Computed values

1. LaNi2Si in R-3m, No. 166, under +2.25% shear between [0001] and [11-20]: DFT (r2SCAN) average nearest-neighbor distance 2.506 Å, shortest Si–X distance (X in the first shell) 2.346 Å, maximum distance from Si to its first-shell neighbors 2.353 Å
2. PdZnPb8 in C222, No. 21, +2.4% (010) biaxial strain, out-of-plane dimension fixed: DFT-PBEsol average nearest-neighbor distance 2.915 Å, shortest Pb–X distance (X in the first shell) 2.891 Å, maximum distance from Pb to its first-shell neighbors 3.042 Å
3. HfWSe4, two-dimensional structure: DFT-PBEsol average nearest-neighbor distance 2.572 Å, out-of-plane distance between the outermost atoms 3.328 Å, unit-cell parameter a 3.469 Å, b-axis lattice constant 6.011 Å, mean bond length between the W site and its 6 nearest neighbours 2.561 Å
4. GdGa2AlO6 in R3, No. 146, in the InGa2AlO6 lattice: DFT-PBEsol average nearest-neighbor distance 1.929 Å, mean bond length between the Gd site and its 6 nearest neighbours 2.326 Å
5. ZrTiSi4 in Pmmn, No. 59, +3% (010) biaxial strain, out-of-plane dimension fixed: DFT (r2SCAN) average nearest-neighbor distance 2.565 Å, shortest Si–X distance (X in the first shell) 2.396 Å, maximum distance from Si to its first-shell neighbors 2.887 Å
6. CaCuP in P63/mmc, +1.5% biaxial strain in the (0001) plane, other dimensions held: DFT (r2SCAN) average nearest-neighbor distance 2.592 Å, shortest Cu–X distance (X in the first shell) 2.352 Å, maximum distance from Cu to its first-shell neighbors 2.352 Å
7. rubidium hexaiodotellurate (Rb2TeI6) in Fm-3m, No. 225, in the Cs2TeI6 lattice: DFT (r2SCAN) average nearest-neighbor distance 3.234 Å, mean bond length between the Rb site and its 12 nearest neighbours 4.206 Å
8. Rb3Cl2I in P-6m2, No. 187, in the K3Cl2I lattice: DFT (LDA) average nearest-neighbor distance 3.131 Å, Rb-site bond distance averaged over the first neighbor shell 3.228 Å